Simulation summary

r2SCAN+rVV10 run on La2AuTe (Cmcm) finished: ε″ (interband, 3 eV) = 5.0, ε″ (interband, 5 eV) = 8.7
r2SCAN run on La3Ni4P4 (Immm) finished: ε″ (interband, 0.5 eV) = 47, ε″ (interband, 0.75 eV) = 32, ε″ (interband, 1 eV) = 25, ε″ (interband, 1.25 eV) = 17, ε″ (interband, 1.5 eV) = 20, ε″ (interband, 2 eV) = 13
r2SCAN run on Y2RhGa8 (P4/mmm) finished: ε″ (interband, 0.5 eV) = 51, ε″ (interband, 0.75 eV) = 41, ε″ (interband, 1 eV) = 37, ε″ (interband, 1.25 eV) = 39, ε″ (interband, 1.5 eV) = 36, ε″ (interband, 2 eV) = 25
r2SCAN run on Sc3NiRh (P21/m) finished: ε″ (interband, 3 eV) = 13, ε″ (interband, 5 eV) = 6.8
r2SCAN run on Y3Pt4Al4 (Immm) finished: ε″ (interband, 3 eV) = 11, ε″ (interband, 5 eV) = 6.4
r2SCAN run on Sc4GePSe2 (P2/m) finished: ε″ (interband, 3 eV) = 9.2, ε″ (interband, 5 eV) = 8.8
r2SCAN run on Ca2Zn (I4/mmm) finished: ε″ (interband, 0.5 eV) = 61, ε″ (interband, 0.75 eV) = 28, ε″ (interband, 1 eV) = 18, ε″ (interband, 1.25 eV) = 14, ε″ (interband, 1.5 eV) = 14, ε″ (interband, 2 eV) = 5.2
r2SCAN run on Mg4Pt2Ag3 (C2/m) finished: ε″ (interband, 0.5 eV) = 107, ε″ (interband, 0.75 eV) = 64, ε″ (interband, 1 eV) = 29, ε″ (interband, 1.25 eV) = 16, ε″ (interband, 1.5 eV) = 11, ε″ (interband, 2 eV) = 5.7
r2SCAN run on Ac4AgO7 (C2/m) finished: ε″ (interband, 3 eV) = 0.59, ε″ (interband, 5 eV) = 1.5
r2SCAN run on Ir4Zn (I4/m) finished: ε″ (interband, 0.5 eV) = 83, ε″ (interband, 0.75 eV) = 90, ε″ (interband, 1 eV) = 73, ε″ (interband, 1.25 eV) = 68, ε″ (interband, 1.5 eV) = 69, ε″ (interband, 2 eV) = 51
r2SCAN run on IrPtAl2 (P4/mmm) finished: ε″ (interband, 3 eV) = 8.2, ε″ (interband, 5 eV) = 7.2
r2SCAN run on La3Si2 (Immm) finished: ε″ (interband, 3 eV) = 13, ε″ (interband, 5 eV) = 8.5
r2SCAN run on Mg8RuIn2 (Immm) finished: ε″ (interband, 3 eV) = 14, ε″ (interband, 5 eV) = 2.7
r2SCAN run on Sc4ZrAl5 (P4/mmm) finished: ε″ (interband, 3 eV) = 13, ε″ (interband, 5 eV) = 4.8
r2SCAN run on HfTaPd6 (P63/mmc) finished: ε″ (interband, 0.5 eV) = 18, ε″ (interband, 0.75 eV) = 19, ε″ (interband, 1 eV) = 19, ε″ (interband, 1.25 eV) = 19, ε″ (interband, 1.5 eV) = 20, ε″ (interband, 2 eV) = 34
r2SCAN run on NbMn4Rh (F-43m) finished: ε″ (interband, 3 eV) = 21, ε″ (interband, 5 eV) = 9.9
r2SCAN run on RhPd3Ge2 (Pmc21) finished: ε″ (interband, 0.5 eV) = 63, ε″ (interband, 0.75 eV) = 38, ε″ (interband, 1 eV) = 33, ε″ (interband, 1.25 eV) = 32, ε″ (interband, 1.5 eV) = 27, ε″ (interband, 2 eV) = 21
r2SCAN run on CuGaAl4 (I41/amd) finished: ε″ (interband, 3 eV) = 23, ε″ (interband, 5 eV) = 4.6
r2SCAN run on La4In5Ge2 (P2/m) finished: ε″ (interband, 0.5 eV) = 47, ε″ (interband, 0.75 eV) = 35, ε″ (interband, 1 eV) = 33, ε″ (interband, 1.25 eV) = 27, ε″ (interband, 1.5 eV) = 25, ε″ (interband, 2 eV) = 18
r2SCAN run on Ti3SiN (Cmcm) finished: ε″ (interband, 3 eV) = 14, ε″ (interband, 5 eV) = 9.3
r2SCAN+rVV10 run on BaSrPtGa (R3m) finished: ε″ (interband, 0.5 eV) = 52, ε″ (interband, 0.75 eV) = 30, ε″ (interband, 1 eV) = 24, ε″ (interband, 1.25 eV) = 21, ε″ (interband, 1.5 eV) = 13, ε″ (interband, 2 eV) = 6.8
r2SCAN run on ordered TiTa0.5Nb0.5 (F-43m) finished: ε″ (interband, 0.5 eV) = 89, ε″ (interband, 0.75 eV) = 44, ε″ (interband, 1 eV) = 38, ε″ (interband, 1.25 eV) = 29, ε″ (interband, 1.5 eV) = 17, ε″ (interband, 2 eV) = 13
r2SCAN run on SrPtSn4 (Cmcm) finished: ε″ (interband, 3 eV) = 12, ε″ (interband, 5 eV) = 6.3
r2SCAN run on Mn2Co2RhPtAl2 (P-4m2) finished: ε″ (interband, 0.5 eV) = 40, ε″ (interband, 0.75 eV) = 20, ε″ (interband, 1 eV) = 16, ε″ (interband, 1.25 eV) = 14, ε″ (interband, 1.5 eV) = 12, ε″ (interband, 2 eV) = 16
r2SCAN run on ScTi2InC (P4/mmm) finished: ε″ (interband, 0.5 eV) = 17, ε″ (interband, 0.75 eV) = 14, ε″ (interband, 1 eV) = 14, ε″ (interband, 1.25 eV) = 13, ε″ (interband, 1.5 eV) = 14, ε″ (interband, 2 eV) = 19
r2SCAN run on BaAg4 (Fmmm) finished: ε″ (interband, 0.5 eV) = 46, ε″ (interband, 0.75 eV) = 47, ε″ (interband, 1 eV) = 40, ε″ (interband, 1.25 eV) = 26, ε″ (interband, 1.5 eV) = 19, ε″ (interband, 2 eV) = 13
r2SCAN run on Ca2Ni4SnSi (P-3m1) finished: ε″ (interband, 3 eV) = 6.0, ε″ (interband, 5 eV) = 4.8
r2SCAN run on VCrRuGe (F-43m) finished: ε″ (interband, 3 eV) = 29, ε″ (interband, 5 eV) = 11
r2SCAN run on Sc5Ga5Al2 (C2/m) finished: ε″ (interband, 3 eV) = 15, ε″ (interband, 5 eV) = 11
r2SCAN run on Ni9Sn2Te (P4/mmm) finished: ε″ (interband, 3 eV) = 9.1, ε″ (interband, 5 eV) = 8.7
r2SCAN run on Sr2Mg4Ge3Si (P-4m2) finished: ε″ (interband, 3 eV) = 21, ε″ (interband, 5 eV) = 6.1
r2SCAN run on V4Cr3Ni (Pmmm) finished: ε″ (interband, 0.5 eV) = 53, ε″ (interband, 0.75 eV) = 36, ε″ (interband, 1 eV) = 30, ε″ (interband, 1.25 eV) = 27, ε″ (interband, 1.5 eV) = 26, ε″ (interband, 2 eV) = 24